| compound | method | remark | activation enthalpy at 298 K (from separated reactants, singlet path) [kJ/mol] |
|---|---|---|---|
| the gas-phase protolysis Sn(CH3)Cl3 + HCl → SnCl4 + CH4 | CCSD(T)//ωB97X-D3(BJ) | the same calculation in ωB97M-V missed its lab check on activation energies; its basis overbinds saddles with such heavy atoms, so the barrier is probably too low | 152.3 |